First-principles data

GaN, Mn-Be pair (Mn_{Ga}–Be_{Ga}), charge +1, spin 1, about Cs symmetry, nucleus: Ga with 4 N at 1.93 to 2.01 Å, 3.2 Å from the atom with the most spin, mean of 2 alike; HSE (remark: the isotropic part lacks core polarization); principal ⁶⁹Ga hyperfine value (smallest in size): 20.0 MHz; principal ⁶⁹Ga hyperfine value (middle in size): 20.2 MHz; principal ⁶⁹Ga hyperfine value (largest in size): 25.7 MHz
monoclinic Ga₂O₃, vacancy-Ca pair (Vac_{O}–Ca_{Ga}), charge +3, spin 1, on the Ga site with 4 O at a mean 1.84 Å and the O site with 3 Ga at a mean 1.91 Å, about C1 symmetry, nucleus: Ga with 6 O at 1.92 to 2.07 Å, 2.07 Å from the atom with the most spin, mean of 2 alike; HSE (remark: the isotropic part lacks core polarization); principal ⁶⁹Ga hyperfine value (smallest in size): -22.9 MHz; principal ⁶⁹Ga hyperfine value (middle in size): -23.3 MHz; principal ⁶⁹Ga hyperfine value (largest in size): -23.7 MHz
GaP, Cr at the Ga position, charge 0, spin 3/2, about C3v symmetry, nucleus: Ga with 4 P at 2.35 to 2.36 Å, 3.81 Å from the atom with the most spin, mean of 3 alike; HSE (remark: the isotropic part lacks core polarization); principal ⁶⁹Ga hyperfine value (smallest in size): 10.4 MHz; principal ⁶⁹Ga hyperfine value (middle in size): 10.8 MHz; principal ⁶⁹Ga hyperfine value (largest in size): 11.3 MHz
α-Al2O3 [R-3c], Ga on Al's site next to a vacancy of O, charge +1, spin 1/2, about C1 symmetry, nucleus: Ga with 5 O at 1.90 to 2.06 Å, part of the defect and with the most spin; HSE (remark: this charge is never the stable one; the isotropic part lacks core polarization); principal ⁶⁹Ga hyperfine value (smallest in size): 1221 MHz; principal ⁶⁹Ga hyperfine value (middle in size): 1222 MHz; principal ⁶⁹Ga hyperfine value (largest in size): 1390 MHz